We ran r2SCAN on BeCN2 [I-4m2, #119] (evaluated at temperature T = 300 K) and found that its frequency below which phonons contribute 50% of κL is 166 cm⁻¹ and its frequency below which phonons contribute 90% of κL is 334 cm⁻¹.

We ran r2SCAN on GaAlO3 [Pna21, #33] (evaluated at temperature T = 300 K) and found that its frequency below which phonons contribute 50% of κL is 75 cm⁻¹ and its frequency below which phonons contribute 90% of κL is 236 cm⁻¹.

We ran r2SCAN on CaRuO4 [P-1, #2] (evaluated at temperature T = 600 K) and found that its frequency below which phonons contribute 50% of κL is 70 cm⁻¹ and its frequency below which phonons contribute 90% of κL is 273 cm⁻¹.

We ran r2SCAN on BiPO4 [P21/m, #11] (evaluated at temperature T = 600 K) and found that its frequency below which phonons contribute 50% of κL is 53 cm⁻¹ and its frequency below which phonons contribute 90% of κL is 509 cm⁻¹.

We ran r2SCAN on Ge3O4 [Pbam] (at 600 K) and found that its frequency below which phonons contribute 50% of κL is 70 cm⁻¹ and its frequency below which phonons contribute 90% of κL is 222 cm⁻¹.

When NaYGeO4 [Pnma] (at 600 K) is calculated with r2SCAN, the frequency below which phonons contribute 50% of κL is 64 cm⁻¹ and the frequency below which phonons contribute 90% of κL is 172 cm⁻¹.

We ran r2SCAN+U on Sr2FeAl3O8 [P21] (at 600 K) and found that its frequency below which phonons contribute 50% of κL is 45 cm⁻¹ and its frequency below which phonons contribute 90% of κL is 296 cm⁻¹.

When spinel MgSc2Se4 (evaluated at temperature T = 600 K) is calculated with r2SCAN, the frequency below which phonons contribute 50% of κL is 40 cm⁻¹ and the frequency below which phonons contribute 90% of κL is 105 cm⁻¹.

We ran r2SCAN+U on NiP2O7 [P21, #4] (evaluated at temperature T = 600 K) and found that its frequency below which phonons contribute 50% of κL is 83 cm⁻¹ and its frequency below which phonons contribute 90% of κL is 333 cm⁻¹.

When Ba2Mn2As2O [C2/m] (at 600 K) is calculated with r2SCAN, the frequency below which phonons contribute 50% of κL is 45 cm⁻¹ and the frequency below which phonons contribute 90% of κL is 100 cm⁻¹.

We ran r2SCAN on LaIn(AsO4)2 [I-4, #82] (evaluated at temperature T = 300 K) and found that its frequency below which phonons contribute 50% of κL is 68 cm⁻¹ and its frequency below which phonons contribute 90% of κL is 313 cm⁻¹.

When TbMnO3 [Pnma, #62] (evaluated at temperature T = 600 K) is calculated with r2SCAN+U, the frequency below which phonons contribute 50% of κL is 69 cm⁻¹ and the frequency below which phonons contribute 90% of κL is 400 cm⁻¹.

When La3PdO6 [R-3] (at 600 K) is calculated with r2SCAN, the frequency below which phonons contribute 50% of κL is 45 cm⁻¹ and the frequency below which phonons contribute 90% of κL is 140 cm⁻¹.

We ran r2SCAN+rVV10 on Ga2Se3 [I41md] (at 600 K) and found that its frequency below which phonons contribute 50% of κL is 26 cm⁻¹ and its frequency below which phonons contribute 90% of κL is 132 cm⁻¹.

When CeHf7O16 [P-1, #2] (evaluated at temperature T = 300 K) is calculated with r2SCAN, the frequency below which phonons contribute 50% of κL is 59 cm⁻¹ and the frequency below which phonons contribute 90% of κL is 175 cm⁻¹.

We ran r2SCAN+U on ScIn2CrO6 [R3, #146] (evaluated at temperature T = 300 K) and found that its frequency below which phonons contribute 50% of κL is 68 cm⁻¹ and its frequency below which phonons contribute 90% of κL is 130 cm⁻¹.